First-principles data

We ran rev-vdW-DF2 on an ordered monolayer of the carboxylic acid C11H5F17O2 (R-COOH → RCOO* + ½ H2, R = 1H,1H,2H,2H-perfluorodecyl) on bare (110)-oriented tungsten surface (2.83 molecules/nm², 1 per cell) (remark: this kind of calculation missed its lab check; such tilts were far too large) and found that its tilt angle of the tails relative to the surface normal is 49 deg.
When an ordered monolayer of the phosphonic acid C10H6F17O3P (R-PO(OH)2 → RPO3* + H2, R = 1H,1H,2H,2H-perfluorodecyl) on bare (100)-oriented copper surface (3.16 molecules/nm², 1 per cell) is calculated with rev-vdW-DF2 (remark: this kind of calculation missed its lab check; such tilts were far too large), the tilt angle of the tails relative to the surface normal is 43 deg.
When an ordered monolayer of the phosphonic acid C18H39O3P (R-PO(OH)2 → RPO3H* + H*, R = octadecyl, H* on a surface anion) on pristine (001) facet of monoclinic-phase HfO$_{2}$ (3.79 molecules/nm², 1 per cell) is calculated with rev-vdW-DF2 (remark: this kind of calculation missed its lab check; such tilts were far too large), the tilt angle of the tails relative to the surface normal is 48 deg.
When an ordered monolayer of the thiol C11H25NS (R-SH → RS* + ½ H2, R = 11-aminoundecyl) on bare Ru(0001) (3.97 molecules per nm², 1 per cell) is calculated with rev-vdW-DF2 (remark: this kind of calculation missed its lab check; such tilts were far too large), the tilt angle of the tails relative to the surface normal is 46 deg.
When an ordered monolayer of the thiol C4H10S (R-SH → RS* + H*, R = butyl, H* on a surface anion) on pristine anatase TiO$_{2}$(101) (2.58 molecules/nm², 1 per cell) is calculated with rev-vdW-DF2 (remark: this kind of calculation missed its lab check; such tilts were far too large; protons moved, so the layer isn't quite the equation's product), the tilt angle of the tails relative to the surface normal is 70 deg.
We ran rev-vdW-DF2 on an ordered monolayer of the thiol C11H22S (R-SH → RS* + H*, R = undec-10-enyl, H* on a surface anion) on α-Al$_{2}$O$_{3}$ (surface orientation (0001), no adsorbates) (2.56 molecules/nm², 1 per cell) (remark: this kind of calculation missed its lab check; such tilts were far too large) and found that its tilt angle of the tails relative to the surface normal is 63 deg.
When an ordered monolayer of the phosphonic acid C10H6F17O3P (R-PO(OH)2 → RPO3H* + ½ H2, R = 1H,1H,2H,2H-perfluorodecyl) on bare TiN(100) surface (2.8 molecules/nm², 1 per cell) is calculated with rev-vdW-DF2 (remark: this kind of calculation missed its lab check; such tilts were far too large), the tilt angle of the tails relative to the surface normal is 46 deg.
When an ordered monolayer of the thiol C8H18S (R-SH → RS* + H*, R = octyl, H* on a surface anion) on pristine (001) facet of monoclinic-phase WO$_{3}$ (1.84 molecules/nm², 1 per cell) is calculated with rev-vdW-DF2 (remark: this kind of calculation missed its lab check; such tilts were far too large; protons moved, so the layer isn't quite the equation's product), the tilt angle of the tails relative to the surface normal is 73 deg.
When an ordered monolayer of the amine C10H6F17N (R-NH2 → RNH2*, R = 1H,1H,2H,2H-perfluorodecyl) on bare (110)-oriented molybdenum surface (3.58 molecules/nm², 1 per cell) is calculated with rev-vdW-DF2 (remark: this kind of calculation missed its lab check; such tilts were far too large), the tilt angle of the tails relative to the surface normal is 29 deg.